DFT results

Formula  Symmetry  Theory  Result
MnPdTe  Pnma, orthorhombic  DFT (r2SCAN)  density 7.90 g/cm³; cohesive energy 3.61 eV/atom; states at Fermi level 0.019 per eV per atom
KTl$_2$AlF$_6$  Fm$\bar{3}$m, cubic  r2SCAN+rVV10  density 6.17 g/cm³; energy above competing phases -7 meV/atom; cohesive energy 4.47 eV/atom
Ta$_3$W$_4$B$_2$  Cmmm, orthorhombic  DFT (r2SCAN)  density 17.06 g/cm³; energy above competing phases 18 meV/atom; cohesive energy 8.00 eV/atom; states at Fermi level 0.27 per eV per atom
Hg$_2$Ga$_3$  I$\bar{4}$3d, cubic  DFT (r2SCAN)  density 9.07 g/cm³; energy above competing phases 184 meV/atom; cohesive energy 1.70 eV/atom; states at Fermi level 0.39 per eV per atom